Computed values

Compound; Space group; experiment; Method; Result
Mn2 S1 Se1; Pmmn; -; a study of an altermagnet's splitting in HSE06 (with r2SCAN+rVV10's k-mesh correction); mean altermagnetic splitting in HSE06 0.215 eV
Ca4MgSe3F4; R-3m; -; DFT-r2SCAN; "density 3.67 g/cm³; energy above competing phases 92 meV/atom; cohesive energy 4.85 eV/atom"
Mo1 P8 Pd1; P-31c; -; DFT-r2SCAN; "shear modulus 106 GPa; Young's modulus 257 GPa"
Cs3 Mn2 O5; I2₁3; -; r2SCAN+U; "density 4.36 g/cm³; states at Fermi level 0.21 per eV per atom"
Ni3 S8; R-3; -; DFT-PBE; net moment 0.0 μB/atom
Cs1 K1 S6 Ta2; Cm; -; the learned potential PET-MAD, at its own relaxed structure and not DFT's; "volume in a learned potential, at its own relaxed structure 29.08 Å³ per atom; formation energy in a learned potential, at its own relaxed structures -1.337 eV per atom; energy above rivals in a learned potential, at its own relaxed structures 8 meV per atom"
rutile-type NiF₂; -; band gap = 9.0 eV; DFT-HSE06; calculated least direct gap 5.98 eV
I3 Li1 Zn1; C222₁; -; r2SCAN+rVV10; energy of formation -0.9 eV/atom